Calculated properties

Within RPA+ on HSE06's orbitals, diffusion of interstitial Al in rutile TiO2 (q = +3) (remark: this method missed its lab check) is found to have a migration barrier (along [0 0 1]) of 0.30 eV.

S on the Cd site in CdS (space group P6_3mc) (on the 2b lattice site, (x, y, z) = (1/3, 2/3, 0.25)) was studied in DD-RSH-CAM, where its transition level above valence band (+2/+1) equals 0.45 eV, its transition level below conduction band (+2/+1) equals 2.32 eV, its transition level above valence band (+1/0) equals 1.28 eV, its transition level below conduction band (+1/0) equals 1.50 eV, its transition level above valence band (0/-1) equals 2.22 eV and its transition level below conduction band (0/-1) equals 0.56 eV.

P on Si's site in La4Si2O7Se3 (space group I41/amd) (in the growth that favours it most) was studied in r²SCAN with HSE06 band edges, where its formation energy with Fermi level in mid gap equals 0.98 eV.

Within r²SCAN with HSE06 band edges, Mg at the Na position in KNaLaNbO5 (space group P4/nmm) (remark: further charges may be stable) is found to have a unpaired electrons (charge +1) of 0.00 and a unpaired electrons (charge 0) of 1.

The (100) surface of Ti2MnFe (space group Fm-3m) (terminated by 2 Ti over MnFe and, on the other side, terminated by MnFe over 2 Ti) was studied in r2SCAN, where its mean surface energy equals 1.94 J/m² and its mean tensile surface stress averaged over directions equals 1.8 N/m.

Within r²SCAN with HSE06 band edges, Sr at the K position in scheelite-type KTcO4 (at the chemical potential limit most favorable to the defect) (remark: further charges may be stable; Its formation energy is below zero at every Fermi level, so either the crystal takes up this defect in bulk, or a competing phase that would limit it isn't listed) is found to have a formation energy with Fermi level at valence band top (charge +1) of -3.75 eV and a formation energy with Fermi level at valence band top (charge 0) of -0.44 eV.

The (102) surface of Ba2SrO3 (space group Fddd) (terminated by BaSrO2 over Ba2O2, from the bulk band edges) was studied in HSE06, where its electron affinity equals 0.24 eV.

Within HSE06, the (211) surface of LiSr4B3N6 (space group Im-3m) (terminated by a half layer of N over a half layer of Sr2B2, N, a half layer of N and LiSr2B, from the bulk band edges) is found to have an ionization potential of 4.49 eV.

The (0001) surface of TbCo4B (space group P6/mmm) (ending in TbCo2 over 3 Co) was studied in r2SCAN, where its work function equals 3.83 eV.

Within r2SCAN, the (10-11) surface of HfZr3Ru4 (space group R-3m) (ending in Ru over Zr, Ru and Hf) is found to have a work function of 3.51 eV.

Within r²SCAN+rVV10 with HSE06 band edges, Zr at the Bi position in Bi2Se3 (space group C2/m) (Wyckoff position 4i (0.23, 0, 0.7), at the chemical potential limit that most favours the defect) is found to have a formation energy with Fermi level at valence band top (charge +1) of 0.01 eV and a formation energy with Fermi level at valence band top (charge 0) of 0.85 eV.

The (101) surface of Rb2SnTe5 (space group I4/mcm) (terminated by a half layer of RbTe over Te, from the bulk band edges) was studied in r²SCAN+rVV10, where its ionization potential equals 4.39 eV.

Within HSE06, an O vacancy defect in Ba2InO3F (space group P4/nmm) (4f site at (0.75, 0.25, 0.26)) (remark: further charges may be stable) is found to have a transition level above valence band (+2/+1) of 1.91 eV, a transition level below conduction band (+2/+1) of 1.71 eV, a transition level above valence band (+1/0) of 2.07 eV and a transition level below conduction band (+1/0) of 1.55 eV.

Ga at the Al position neighboring Mg at the Al position in wurtzite AlN (space group P6_3mc) was studied in HSE06, where its transition level above valence band (0/-1) equals 0.72 eV and its transition level below conduction band (0/-1) equals 4.88 eV.

Within r2SCAN, the (001) surface of BaCa14Mg (space group Amm2) (terminated by 4 Ca over 4 Ca and BaCa2Mg and, on the other side, terminated by 4 Ca over BaCa2Mg) is found to have a mean surface energy of 0.49 J/m² and a mean tensile surface stress averaged over directions of 0.0 N/m.

Within r2SCAN, Bi2O2(SO4) (space group C2/c) is found to have a calculated least direct gap of 3.58 eV and a calculated band gap with spin-orbit coupling of 2.69 eV.

A S self-interstitial in Zn2OS (space group I-42d) was studied in r²SCAN with HSE06 band edges, where its unpaired electrons (charge +2) equals 0.00, its unpaired electrons (charge +1) equals 1 and its unpaired electrons (charge 0) equals 0.00.

Within r2SCAN, a neutral Au vacancy defect in Cu2Au6Al (space group Fmmm) (8h site at (0, 0.35, 0), Au-rich conditions) is found to have a formation energy of 0.57 eV.

Interstitial Li in BeO (space group P42/mnm) (in the growth that favours it most) was studied in r²SCAN with HSE06 band edges, where its formation energy with Fermi level at valence band top (charge +1) equals -3.13 eV and its formation energy with Fermi level at valence band top (charge 0) equals 4.65 eV.

The (10-11) surface of rhombohedral B4C (terminated by a half layer of B over B and 2 B, from the bulk band edges) was studied in HSE06, where its electron affinity equals 3.93 eV.

Within r2SCAN, the (110) surface of tetragonal BaO2 (space group I4/mmm) (ending in BaO2 over BaO2) is found to have a filled surface states above valence top of 0.24 eV and a tensile surface stress averaged over directions of 1.3 N/m.

Within HSE06, a Ge self-interstitial in Al2Ge2O7 (space group C2/c) (remark: further charges may be stable) is found to have a transition level above valence band (+4/+2) of 1.49 eV, a transition level below conduction band (+4/+2) of 4.13 eV, a transition level above valence band (+2/0) of 3.66 eV and a transition level below conduction band (+2/0) of 1.96 eV.

Within r2SCAN, the (101) surface of orthorhombic Sr2Si (space group Pnma) (ending in Sr over SrSi, from the bulk band edges) is found to have an electron affinity of 1.77 eV.

O at the F position in matlockite-type SrClF (space group P4/nmm) was studied in HSE06, where its transition level above valence band (+2/+1) equals 0.19 eV, its transition level below conduction band (+2/+1) equals 7.17 eV, its transition level above valence band (+1/0) equals 2.15 eV, its transition level below conduction band (+1/0) equals 5.22 eV, its transition level above valence band (0/-1) equals 2.58 eV and its transition level below conduction band (0/-1) equals 4.78 eV.

Within r2SCAN, the (110) surface of Ti4NbBi4 (space group I4/m) (terminated by Bi over Ti) is found to have a surface energy of 0.36 J/m2.

Interstitial Sn in Sn2TeSe6 (space group C2/m) was studied in r²SCAN+rVV10 with HSE06 band edges, where its transition level above valence band (+2/+1) equals 0.57 eV, its transition level below conduction band (+2/+1) equals 0.03 eV, its transition level above valence band (+1/0) equals 0.58 eV and its transition level below conduction band (+1/0) equals 0.01 eV.

Ga on Hf's site next to La on Zr's site in HfZrO4 (space group Pc) (an ordered alloy) was studied in PBE0 (remark: some electrons of Ga_Hf–La_Zr(-4) may be the host's own; the host may rearrange around Ga_Hf–La_Zr(-4); some electrons of Ga_Hf(-3) may be the host's own; the host may rearrange around Ga_Hf(-3)), where its binding energy (positive if they attract) (Ga_Hf(-3) + La_Zr(-1) → Ga_Hf–La_Zr(-4)) equals -0.23 eV.

Interstitial Na in Na14Cd2O9 (space group P-3) was studied in HSE06, where its transition level above valence band (+1/0) equals 2.79 eV and its transition level below conduction band (+1/0) equals 0.09 eV.

N at the O position neighboring H in an interstitial position in argutite (GeO2) was studied in HSE06 (remark: N_O–H_i(+6) can rearrange into a lower defect; N_O–H_i(+6) may not be converged; the host may rearrange around N_O–H_i(+6)), where its net spin moment (charge +6) equals 0 μB.

Within r2SCAN, the (101) surface of ordered Hf1.5Ti0.5Sb (space group Immm) (terminated by a half layer of Hf over Sb) is found to have a work function of 3.73 eV.

Ta on the Li site in LiTa3O8 (space group C2/c) was studied in r²SCAN with HSE06 band edges (remark: further charges may be stable), where its zero phonon line (hole capture at charge +3) equals 4.00 eV, its relaxation energy (hole capture at charge +3) equals 0.63 eV, its mean phonon energy (hole capture at charge +3) equals 85 meV, its lower bound on the Huang Rhys factor (hole capture at charge +3) equals 7.3, its classical barrier to nonradiative capture (hole capture at charge +3) equals 4.54 eV and its emission peak if radiative (hole capture at charge +3) equals 3.37 eV.

Within HSE06, the (001) surface of C5H10CuO6 (space group P2_1) (terminated by O over 2 H, from the bulk band edges) is found to have an ionization potential of 7.59 eV.